DFT results

| compound | system | method | remark | (+1/0) charge transition level above the a-HfO2 VBM [eV] |
|---|---|---|---|---|
| V_O+NH near the interface of amorphous HfO2 on amorphous SiO2 | 1.2 Å from interface 1 on the amorphous HfO2 side | HISS | one site in one model; a metastable level in HSE06; its depth differs with its charge; the same calculation in HSE06 missed its lab check | 1.48 |